DFT results

## amorphous InGaZnO4 of low density (4.75 g/cm³), Ga atom (bonded to 4 O; 3.74 Å from the defect) at an O vacancy holding two H (charge +2; as one H on metal and a hydroxyl; the missing O was bonded to 1 In, 1 Ga and 1 Zn; nearest metals Ga at 1.8 Å, In at 2.1 Å, Zn at 2.6 Å, Ga at 3.1 Å and Zn at 3.8 Å)
HSE06 on r²SCAN geometries results
remark: such values missed their lab check; a learned potential made the glass
gallium-71 quadrupolar coupling C_Q: -23.5 MHz

## Si(100)-(2×1) with Br-saturated dimers (1 Br on each dimer Si), one impact of a neutral 15 eV Ar atom, incident along the normal, aimed at a point 0.1 Å from the highest atom, which is Br, on a line that passes 0.10 Å from Br 2.1 Å above the top and 0.70 Å from Si at the top, slab at 0 K, depths below the host's highest atom, negative above it
r²SCAN molecular dynamics results
remark: one trajectory, not a mean
substrate kinetic energy E_k at 1.3 fs: 0.00 eV
substrate kinetic energy E_k at 8.9 fs: 0.00 eV
substrate kinetic energy E_k at 16.6 fs: 0.01 eV
substrate kinetic energy E_k at 24.8 fs: 0.23 eV
substrate kinetic energy E_k at 33 fs: 3.56 eV
substrate kinetic energy E_k at 48.1 fs: 9.70 eV

## reaction MoO2(CH3C(O)CHC(CH2)O)(acac)* → MoO2(acac)* + CH3C(O)CHC(CH2)O* on Mo(321), acac: acetylacetonate
rev-vdW-DF2 results
remark: this method puts whole depositions too far uphill
ΔE of reaction with adsorbates at infinite separation: -1.07 eV

## initially bare TiN(100), then modified (added F: 8.4 per nm²), recoil ejection of F from the surface, kick along the outward normal to the F atom, which has 1 F-Ti bond to the surface and is outermost, 0.71 nm² cell at 0 K, one trajectory after a recoil of 6.553 eV
r²SCAN molecular dynamics results
mag. moment on the F (atomic spheres, 6.92 fs): 0.00 Bohr magnetons
mag. moment on the F (atomic spheres, 15.3 fs): 0.00 Bohr magnetons
mag. moment on the F (atomic spheres, 24.01 fs): 0.00 Bohr magnetons
mag. moment on the F (atomic spheres, 36.91 fs): 0.36 Bohr magnetons
mag. moment on the F (atomic spheres, 52.22 fs): 0.43 Bohr magnetons

## amorphous Si3N4 film surface with NH2 and NH site densities of 4.3 and 4.3 nm⁻², respectively, reaction CF3COOH → O2CCF3* + H* (opening one of the surface's Si-N bonds), slab cell with a surface area of 1.16 nm²
optB88-vdW//r²SCAN+rVV10 results
remark: not checked against measurements; its edge-sharing tetrahedra may be unusually reactive; one patch of a glass that a learned potential made; the slab has a lower form
energy of the adsorbed products relative to the separated reactants: -1.53 eV

## cubic diamond (C), Mo substitutional, μ_tot(q = +1) = 1 μB, μ_tot(q = 0) = 2 μB
DFT-r2SCAN results
remark: such energies were too low in their lab check
vertical emission energy for radiative capture of an electron by the defect in charge state +1: 3.94 eV
vertical excitation energy from the defect level to the CBM, initial charge state 0: 4.14 eV
classical (Franck-Condon) emission energy for radiative hole capture at charge 0: 0.22 eV
vertical optical ionization energy, hole to the valence band, initial charge state +1: 0.42 eV

## an isolated pair of neutral V and Cu atoms, lowest electronic state found, relative to the separate atoms
scalar-relativistic LDA results
remark: not checked against measurements
V(r = 0.2 Å): 12045.3 eV
V(r = 0.25 Å): 7299.9 eV
V(r = 0.3 Å): 4698.3 eV
V(r = 0.35 Å): 3194.2 eV
V(r = 0.4 Å): 2272.1 eV
V(r = 0.45 Å): 1608.8 eV

## the reaction cyclo[C(CH2CH3)CH2CH2CH2CH2]* → cyclo[C(CH2CH3)CH2CH2CH2CH]* + H* on Ni-terminated δ-Ni2Si(100) (axes b < a < c)
optB88-vdW//rev-vdW-DF2 results
remark: not checked against measurements
ΔE of reaction with adsorbates at infinite separation: -0.42 eV

## gaseous HfOI, name: iodooxohafnium
binary-encounter-Bethe (BEB) theory on Hartree-Fock orbitals with an ωB97M-V threshold results
remark: not checked against measurements; Hartree-Fock's electronic state may differ from DFT's
maximum of the total ionization cross section σ_ion(E) for electron collisions: 11.0 Å²
electron energy at the peak of the ionisation cross section: 61 eV

## (0001)-oriented α-Al2O3 with its surface hydroxylated to 15.3 bridging OH per nm², C atom (bonded to 3 H and Al) of intact adsorbed AlMe, coverage = 0.73/nm2
r²SCAN on r²SCAN+rVV10 geometries results
remark: at best metastable, as a reacted form is lower; a bond of the surface opens
Bader effective charge of carbon in the ground state: -0.69 e
Bader charge on C in the core-hole state, including the charge of the hole: -1.34 e
adsorbate's uptake of Bader electrons in response to core ionisation (overstates the charge transfer): 0.20

## a parallel bilayer of MoSe2 midway between AbA BcB and AbA CaC stacking, sites lettered from the bottom, anions in capitals
HSE06-D3(BJ) on r²SCAN+rVV10 geometries results
remark: not checked against measurements; sensitive to the layer spacing, which this method didn't relax
total energy relative to the AbA BcB configuration: 29.87 meV per unit cell

## methylated amorphous SiO2 with 2.8 × 10¹⁴ Si-CH3/cm² and 1.4 × 10¹⁴ OH/cm² (SiOCH model), reaction O-H* + CoCp2 → O-Co(C5H5)* + CpH (CoCp2 = bis(cyclopentadienyl)cobalt) at a full inhibitor layer of bis(dimethylamino)dimethylsilane (bound by SiMe2(NMe2)2 + H* → SiC4H12N* + C2H7N; 0.7 per nm²), cell footprint 1.45 nm², gas pressure set to 10 Pa
transition-state theory on optB88-vdW//r²SCAN+rVV10 results
remark: not checked against measurements; one patch of a glass that a learned potential made; the slab may have a lower form; with estimated vibrations
Arrhenius activation energy for product desorption into the gas phase at 250 °C: 1.21 eV
log10[k_des(product) (s⁻¹)] at 250 °C: 7.5

## gas-phase reaction Al(CH3CH(CH2)CH3)2F → Al(CH3CH(CH2)CH3)2 + F
a collision-limit estimate on ωB97M(2)//PBE0-D3(BJ) with Lindemann falloff results
remark: not checked against measurements
log10 of an upper bound on the rate constant in s⁻¹ at 300 °C, in 100 Pa of N2: -43.3

## wurtzite Al0.67Sc0.33N with Ga on 16.7% of the cation sites, stress-free, one quasi-random Al24Sc16Ga8N48 cell, single domain
r²SCAN+rVV10 results
remark: not checked against measurements
piezoelectric stress constant e33: 2.34 C/m2
piezoelectric stress constant e31: -0.71 C/m2
piezoelectric stress constant e15: -0.25 C/m2
effective thin-film piezoelectric coefficient e31,f: -2.13 C/m2

## 3C-SiC (F-43m) with N on 6.25% of the C sites (3.0×10²¹ cm⁻³), periodic array of neutral dopants, at the undoped r2SCAN lattice, no spin-orbit coupling
DFT-r2SCAN results
remark: not checked against measurements; the Fermi level is uncertain
E_F − E_C: 0.945 eV

## amorphous mixed oxide of indium, gallium and zinc in the atomic proportions 5:1:3, In atom (bonded to 5 O; to 6 O without the defect; 2.61 Å from the defect) at an O vacancy holding two H (charge 0; as two H on metals; the missing O was bonded to 3 In and 1 Zn; nearest metals In at 1.9 Å, In at 2.5 Å, In at 2.5 Å, Zn at 2.6 Å and In at 3.6 Å)
HSE06 on r²SCAN geometries results
remark: such values missed their lab check, which had only other elements; a learned potential made the glass
indium-115 quadrupolar coupling C_Q: -289 MHz

## c-In2O3, vacancy-mediated C diffusion on the O sublattice, path: the lowest for long-range travel, charge 0
DFT-r2SCAN results
remark: depends on the cell's size; a rival form or path lies close; not checked against measurements
minimum eigenvalue of ΔP_ij = P_ij(saddle) − ⟨P_ij(ground state)⟩, averaged over orientations, P being the elastic dipole tensor (positive for expansion): -7.5 eV
middle eigenvalue of ΔP = P_saddle − ⟨P_ground state⟩, with ⟨ ⟩ the average over orientations (positive for lattice expansion): 3.6 eV
largest principal value of the saddle-point elastic dipole tensor relative to the orientationally averaged ground-state dipole tensor (positive for lattice expansion): 9.2 eV

## pristine rutile TiO2(110) after adsorption of 0.9 HCl/nm², A = 1.15 nm² per surface cell
r²SCAN+rVV10 results
remark: sensitive to the slab's thickness
number of severed backbonds in the slab cell: 0.0

## AlN(0001), with NH2 on three in four of the top Al atoms and NH3 on the rest, reaction Mo(PhEt)2 → Mo(PhEt)* + PhEt (Mo(PhEt)2 = bis(ethylbenzene)molybdenum), 1.00 nm² cell
HSE06-D3(BJ)//r²SCAN+rVV10 results
remark: r2SCAN+rVV10 missed its lab check on barriers; a lower path may exist; from a constrained structure, not a true saddle; the polar slab has an unscreened field
E_TS − E_IS, with the adsorbed state as initial state (IS): 1.48 eV

## polar orthorhombic (Pca21) HfO2 with Mg on 3.12% of the cation sites and compensating vacancies on 1.56% of the O sites, (001) film with ε_xx = ε_yy = 0% in the film plane, one Hf31MgO63 SQS supercell, homogeneous reversal via space group Pbcm, O atoms traversing the cation planes
HSE06 on r²SCAN+rVV10 geometries results
calculated band-gap energy (at the transition state): 5.07 eV

## substitutional Al on the Ni sublattice at the Σ5 (210)/[001] STGB in fluorite NiSi2, solute concentration at the boundary of 1 atom/1.30 nm²
DFT-r2SCAN results
remark: not checked against measurements
energy change on moving the solute from a substitutional site in bulk NiSi2 to the most stable segregation site: -1.96 eV

## unsupported 5-cation-layer slab model of the rutile (P42/mnm) SnO2 (101) surface, clean slab
r²SCAN+rVV10 results
remark: not checked against measurements
average metal–oxygen bond distance for surface O bonded to 2 cations: 1.99 Å
mean Bader charge of 2-coordinate oxygen at the surface: -1.20 e
average metal–oxygen bond distance for surface O bonded to 3 cations: 2.13 Å
mean Bader charge of 3-coordinate oxygen at the surface: -1.26 e

## TiSi2 in Cmcm, freestanding 0.53 nm (001) film, at 300 K, for charge transport in the [1-10] direction in a slab of 3 atomic planes
PBEsol on rescaled r²SCAN geometries results
remark: not checked against measurements
width-normalised Sharvin conductance G_Sh/W: 4.60 G₀/nm
ballistic electrical conductance divided by cross-section area: 0.670 ×10¹⁵ S/m²
(G_bal/A)/(G_bal/A)_bulk: 2.66
ratio of electrical conductivity to that of the bulk for a common constant relaxation time: 4.25

## Al2Cu in I4/mcm, Pd on the Al site, chemical-potential range limited by precipitation of the pure elements or by vacancies forming spontaneously, without other compounds as competing phases
RPBE on r²SCAN geometries results
remark: not checked against measurements
Pd impurity formation energy in the Cu-rich limit, referenced to bulk Pd: -0.75 eV
Pd impurity formation energy in the Al-rich limit, referenced to bulk Pd: -0.53 eV

## isolated slab with 6 metal-atom layers built from bulk P21/c HfO2 in the (001) orientation, surface loading of 1 HCl for every 26 Å² of each face
r²SCAN+rVV10 results
remark: not checked against measurements; sensitive to the arrangement of H
absolute electrostatic potential energy difference between the vacuum regions on either side of the slab: 0.00 eV
ionization energy shift with respect to the bare film (referenced to the bulk band edge, average of both faces): 0.12 eV

## adsorbate-free Ru (0001) facet, Cl atom (in Cl2Si; bonded to Si) of reacted SiHCl3 (split into Cl2Si (on Ru), H (on Ru) and Cl (on Ru)), coverage = 0.99/nm2
r²SCAN ΔSCF on r²SCAN+rVV10 geometries results
remark: its lab check passed, but had no case like this; other products may be lower
Cl 2p3/2 XPS peak position on a Fermi-referenced binding-energy scale calibrated with one measured line: 198.86 eV

## zinc blende AlN with Sr on 4.17% of the cation sites and Sn on 4.17% of the cation sites, stress-free, one quasi-random Al44Sr2Sn2N48 cell
HSE06 on r²SCAN+rVV10 geometries results
remark: this method missed its lab check
calculated band-gap energy (counting any defect levels): 2.96 eV

## WC in P-6m2, Na diffusion via vacancies, substituting for W, as a complex with a vacant W site
optB86b-vdW on r²SCAN geometries results
remark: not checked against measurements; may not be converged with the cell's size
solute–vacancy binding energy (positive = attractive): 1.03 eV

## CdTe in F-43m, coherent (111) twin boundary, rotation-type twin, biaxially compressed by 2% in the fault plane, boundary-to-boundary separation 34 Å
TASK on r²SCAN geometries results
remark: not checked against measurements; a shift away from the gap comes only from the repetition
calculated narrowing of the energy gap E_g: -0.003 eV
valence band maximum relative to that of the perfect crystal: 0.002 eV
E_CBM − E_CBM(perfect crystal): 0.005 eV

## gas-phase reaction EtCpH → cyclo[C(CHCH3)CHCHCHCH] + H2, EtCpH: 1-ethylcyclopentadiene
optB88-vdW//PBE0-D3(BJ) results
remark: not checked against measurements
reaction enthalpy at 298 K: 82.8 kJ mol⁻¹

## threefold-coordinated N with a dangling bond (bonded to three Ga) near the Al2SiO5/GaN(0001) interface, d = 1.2 Å into GaN, interface 2: N-polar GaN(000-1)/Al2SiO5
DFT-HSE06 results
remark: one site in one model; this method failed its lab check on Si and SiC
vertical charge transition level above the GaN VBM (charge 0 → -1): 2.21 eV
reorganization energy in the final charge state, q = 0 → -1: 0.83 eV
vertical charge transition level above the GaN VBM (charge -1 → 0): 0.58 eV
reorganization energy in the final charge state, q = -1 → 0: 0.79 eV
ΔQ = (Σ m_i ΔR_i²)^½ between charge states 0 and -1: 2.5 amu^½ Å

## Cr + Ge system (two neutral atoms in free space), lowest state found, a positive value means Ge is the positive end of the dipole
scalar-relativistic r²SCAN results
dipole moment at R = 0.6 Å: -4.93 D
dipole moment at R = 0.7 Å: -5.45 D
dipole moment at R = 0.8 Å: -5.35 D
dipole moment at R = 0.9 Å: -4.58 D
dipole moment at R = 1 Å: -3.79 D
dipole moment at R = 1.1 Å: -1.10 D